We ran r²SCAN on PtNi<sub>3</sub> (Pmmm, orthorhombic) and found that its computed energy band gap is 0.0 eV.
When cubic Laves phase Ir<sub>2</sub>La is calculated with r²SCAN, the elongation of the Wulff polyhedron is 1, the flatness of the crystal's equilibrium form is 1, the area-weighted mean surface energy from the Wulff construction is 1.739 J/m², the nanoparticle formation energy (size 5 nm) is -0.529 eV/atom and the Wadell sphericity of the Wulff polyhedron is 0.98.